When an O vacancy with added 2 F near the interface of orthorhombic Hf0.5Zr0.5O2(100) on amorphous SiO2 (0.7 Å into the orthorhombic Hf0.5Zr0.5O2 from interface 1) is calculated with HISS (remark: one site in one model; a lower state of another sort isn't counted; not checked against measurements), the binding energy (positive if bound) relative to 2 free F atoms (Fermi level at the VBM of orthorhombic Hf0.5Zr0.5O2) is 1.19 eV and the binding energy (positive if bound) relative to 2 free F atoms (Fermi level at mid-gap of orthorhombic Hf0.5Zr0.5O2) is 7.64 eV. When oxygen vacancy with 2 incorporated fluorine atoms near the interface of monoclinic HfO2(001) on amorphous SiO2 (6.2 Å into the amorphous SiO2 from interface 1) is calculated with HISS (remark: one site in one model; includes a wider rearrangement of the stack; not checked against measurements), the binding energy (positive if bound) relative to 2 free F atoms (Fermi level at the VBM of monoclinic HfO2) is 1.82 eV and the binding energy (positive if bound) relative to 2 free F atoms (Fermi level at mid-gap of monoclinic HfO2) is 8.33 eV.